wurtzite AlN (space group P63mc, No. 186), point defect Na_Al, net spin 1 μB at charge -1 and 0 μB at charge -2
functional: HISS
mass-weighted atomic displacement between the relaxed -1 and -2 charge states: 1.21 amu^½ Å
peak atomic displacement for the -1/-2 charge-state pair: 0.13 Å

C (space group Fd-3m, No. 227), point defect Cl_C, net spin 3 μB at charge 0 and 2 μB at charge -1
functional: DD-r²SCAN
remark: the spin is unsure
mass-weighted atomic displacement between the relaxed 0 and -1 charge states: 1.07 amu^½ Å
peak atomic displacement for the 0/-1 charge-state pair: 0.13 Å

alpha-quartz SiO2 (space group P3221), C on Si's site next to interstitial H, net spin 0 μB at charge +1 and 1 μB at charge 0, in a metastable form at charge +1
functional: HISS
remark: it has rearranged away from the named sites; one charge is never the lowest (negative U)
mass-weighted atomic displacement between the relaxed +1 and 0 charge states: 2.90 amu^½ Å
peak atomic displacement for the +1/0 charge-state pair: 0.63 Å

alpha-Al2O3 (space group R-3c, No. 167), point defect Na_Al, net spin 2 μB at charge +2 and 3 μB at charge +1, in a metastable form at charge +1
functional: HISS
remark: the spin is unsure
mass-weighted atomic displacement between the relaxed +2 and +1 charge states: 3.19 amu^½ Å
peak atomic displacement for the +2/+1 charge-state pair: 0.44 Å